DFT results

- Cu5Ge (space group R32): r2SCAN+rVV10 density 9.11 g/cm³, energy above competing phases 0 meV/atom, cohesive energy 4.12 eV/atom, states at Fermi level 0.29 per eV per atom
- triclinic Cs₈Mg₄(TeO₄)(SeO₄)₇·24H₂O (space group P1, no. 1): hybrid DFT (HSE06) computed band gap 5.48 eV
- BiGa2Se4 (space group P4/nnc), (100) surface: DFT (r2SCAN) ionization potential 6.16 eV
- hexagonal lithium palladium silicide (LiPdSi) (space group P6₃/mmc, no. 194): DFT (r2SCAN) volume 13.6 Å³ per atom